Computed values

IrCl(CO) adsorbed on Si-terminated IrSi(011) (axes b < a < c) precovered with 2.5 Cl per nm², cell cross-section 1.57 nm^2 by rev-vdW-DF2 (remark: an adsorbed state may be short-lived) → d(Ir_ads–Si_surf), shortest 2.30 Å, shortest bond from adsorbate Ir to surface Ir 2.70 Å, internal Ir-C bond length of the adsorbate 1.87 Å, internal C-O bond length of the adsorbate 1.15 Å, internal Ir-Cl bond length of the adsorbate 2.37 Å